Computed values

When a Ga atom (bonded to 5 O; to 4 O without the defect; 3.85 Å from the defect) at an O vacancy (charge 0; the missing O was bonded to 3 Ga; nearest metals Ga at 1.4 Å, Ga at 1.8 Å, Ga at 2.2 Å, Ga at 3.4 Å and Ga at 3.4 Å) in amorphous In-Ga oxide (In:Ga = 1:5) is calculated with DFT-r2SCAN (remark: such values missed their lab check; a learned potential made the glass), the ⁷¹Ga C_Q is -22.3 MHz and the asymmetry η$_{Q}$ of the quadrupole coupling tensor is 0.17.

We ran HSE06 on r2SCAN geometries on a Ga atom (bonded to 4 O at 1.82 to 1.86 Å) (the higher in coupling of 2 such) in amorphous Ga-Zn-O with Ga:Zn = 2:1 (quenched sample no. 3, free of defects) (remark: such values missed their lab check; a learned potential made the glass) and found that its ⁷¹Ga C_Q is 11.3 MHz.

When a Ga atom (with a share of the trapped electrons; neighbours O at 1.85, 1.92 and 1.92 Å; nearest metal In at 2.57 Å; 5.11 Å from the defect) at an O vacancy holding one H (charge -1; as H on metal; the missing O was bonded to 1 In and 3 Ga; nearest metals Ga at 1.4 Å, Ga at 2.0 Å, Ga at 2.3 Å, In at 3.1 Å and Ga at 3.3 Å) in amorphous In-Ga oxide (In:Ga = 1:2) is calculated with HSE06 on r2SCAN geometries (remark: such values missed their lab check; a learned potential made the glass; metals trap two of the electrons, and in HSE06 such forms are almost never as stable as charge +1), the ⁷¹Ga C_Q is -24.2 MHz and the asymmetry η$_{Q}$ of the quadrupole coupling tensor is 0.11.

We ran LAK on r2SCAN geometries on a Ga atom (bonded to 4 O; 3.15 Å from the defect) at an O vacancy (charge +2; the missing O was bonded to 2 Ga; nearest metals Ga at 2.5 Å, Ga at 2.9 Å, Ga at 3.2 Å, Ga at 3.4 Å and Ga at 3.6 Å) in amorphous Ga2O3 (remark: such values missed their lab check; a learned potential made the glass; includes a lasting rearrangement of the glass) and found that its ⁷¹Ga C_Q is 24.9 MHz.

When a Ga atom (bonded to 5 O at 1.85 to 2.07 Å) (the lower in coupling of 2 such) in amorphous Ga-Zn-O with Ga:Zn = 5:1 (quenched sample no. 6, free of defects) is calculated with DFT-r2SCAN (remark: such values missed their lab check; a learned potential made the glass), the ⁷¹Ga C_Q is -19.2 MHz and the asymmetry η$_{Q}$ of the quadrupole coupling tensor is 0.47.

We ran LAK on r2SCAN geometries on a Ga atom (bonded to 5 O; 3.85 Å from the defect) at an O vacancy (charge 0; the missing O was bonded to 2 Ga; nearest metals Ga at 1.7 Å, Ga at 1.7 Å, Zn at 2.7 Å, Ga at 2.9 Å and Zn at 3.1 Å) in amorphous phase of In-Ga-Zn-O with 1:4:1 cation stoichiometry (remark: such values missed their lab check; a learned potential made the glass) and found that its ⁷¹Ga C_Q is 18.6 MHz.

When a Ga atom (bonded to 4 O; 3.34 Å from the defect) at an O vacancy (charge +2; the missing O was bonded to 2 Ga and 1 Zn; nearest metals Ga at 2.0 Å, Ga at 2.1 Å, Zn at 2.5 Å, Ga at 3.3 Å and Ga at 3.4 Å) in amorphous Ga-Zn oxide (Ga:Zn = 1:1) is calculated with LAK on r2SCAN geometries (remark: such values missed their lab check; a learned potential made the glass), the ⁷¹Ga C_Q is 17.1 MHz.

When a Ga atom (bonded to 5 O; 2.35 Å from the defect) at interstitial H (charge +1; as a hydroxyl; nearest metals Ga at 2.3 Å, Ga at 2.4 Å, In at 2.8 Å, Ga at 2.9 Å and In at 3.0 Å) in amorphous In-Ga-Zn oxide (In:Ga:Zn = 1:2:1) is calculated with LAK on r2SCAN geometries (remark: such values missed their lab check; a learned potential made the glass; includes a lasting rearrangement of the glass), the ⁷¹Ga C_Q is 24.1 MHz.